When silver at the ruthenium position in hexagonal PtRu3 (P63/mmc) (1-in-18 replacement) is calculated with r²SCAN+SOC, the density of states within about 0.4 eV of the Fermi level is 1.071 states/eV per atom. When FeRhSe2 (P-4m2) is calculated with rVV10, the density of states within about 0.4 eV of the Fermi level is 0.671 states/eV per atom, the shear modulus (Hill average) is 24.91 GPa, the Young's modulus (Hill average) is 63.27 GPa, the elastic constant C11 is 121.6 GPa, the elastic constant C12 is 62.02 GPa and the elastic constant C13 is 22.45 GPa. We ran HSE on nickel at the aluminum position in hexagonal Al2Pt3Zr (P63/mmc) (1-in-12 replacement) and found that its density of states within about 0.4 eV of the Fermi level is 0.293 states/eV per atom. When monoclinic AgAsBiCuSr2 (Cm) is calculated with GGA-PBEsol, the density of states within about 0.4 eV of the Fermi level is 0.149 states/eV per atom and the energy of mixing from Sr2AgCuAs2 and Sr2AgCuBi2 in the P-6m2 structure is 16.32 meV/atom. We ran HISS on manganese at the scandium position in hexagonal Al3Ga2PtSc3 (P-62m) (1-in-9 replacement) and found that its density of states within about 0.4 eV of the Fermi level is 0.166 states/eV per atom, its spin polarisation near the Fermi level is 9.18 %, its net spin moment of the cell is 4.772 μB and its largest spin moment on one atom is 4.555 μB. We ran HISS on a neutral niobium vacancy defect (site 5 of 5) in tetragonal FeNb14W (P4/mmm) (32-atom supercell) and found that its density of states within about 0.4 eV of the Fermi level is 0.803 states/eV per atom, its spin polarisation near the Fermi level is 0.83 %, its net spin moment of the cell is 1.053 μB and its largest spin moment on one atom is 3.000 μB. We ran r²SCAN on Se substituting for S (site 1 of 2) in Sc4SiS3 (I4/mmm) (1 in 12) and found that its density of states within about 0.4 eV of the Fermi level is 0.367 states/eV per atom. When hexagonal Si2Ta is calculated with DFT-LDA, the density of states within about 0.4 eV of the Fermi level is 0.305 states/eV per atom. We ran HSE on a neutral silver-on-indium antisite (4-fold site) in tetragonal Ag4AlIn3Sr2 (P-4m2) (30-atom supercell) and found that its density of states within about 0.4 eV of the Fermi level is 0.423 states/eV per atom. We ran GGA-PBEsol on tungsten at the titanium position in tetragonal Cu2Ge4HfTi (P4mm) (1-in-4 replacement) and found that its density of states within about 0.4 eV of the Fermi level is 0.316 states/eV per atom. When a neutral Bi-on-Zr antisite (4-fold site) in Zr6SnBi2 (P31m) (27-atom cell) is calculated with r²SCAN, the density of states within about 0.4 eV of the Fermi level is 0.597 states/eV per atom. When a neutral Te vacancy in ZrTiSe3Te (P3m1) (54-atom cell) is calculated with rVV10, the density of states within about 0.4 eV of the Fermi level is 0.433 states/eV per atom. When a neutral silver vacancy defect (site 2 of 2) in monoclinic Ag2SbSn (P21/m) (32-atom supercell) is calculated with OFR2, the density of states within about 0.4 eV of the Fermi level is 0.382 states/eV per atom. When a neutral vanadium vacancy defect (site 1 of 2) in trigonal C3Nb3TaV2 (P3m1) (36-atom supercell) is calculated with r²SCAN, the density of states within about 0.4 eV of the Fermi level is 0.495 states/eV per atom. When tetragonal Al3La2Pt4Sn (P-4m2) is calculated with LAK, the density of states within about 0.4 eV of the Fermi level is 0.528 states/eV per atom. When Pb substituting for Bi (site 1 of 2) in CaBi2RuO6 (R3) (1 in 6) is calculated with r²SCAN, the density of states within about 0.4 eV of the Fermi level is 0.236 states/eV per atom, the spin polarisation near the Fermi level is -98.41 %, the net spin moment of the cell is 7 μB and the largest spin moment on one atom is 1.562 μB.